RPBE at r²SCAN's lattice predicts that the F–Sc complex (F$_{i}$–Sc$_{Si}$) in 4H-SiC (4H, q = +1, Cs symmetry) has a bond length F-C (at the defect) of 1.472 Å. r²SCAN+rVV10 predicts that an F atom (in a molecule with no bond to the surface; bonded to C; one of 3 alike) of intact adsorbed CF3COOH on Si(100)-2×1 surface saturated with H–Si–Si–OH dimers, all oriented the same way within a row (surface coverage 0.85 nm⁻²) (remark: the surface is metastable, as it has a lower form; at best metastable, as a reacted form is lower) has a bond length F-C of 1.34 Å and a height above the adsorbate-free surface's top heavy atom of 2.5 Å.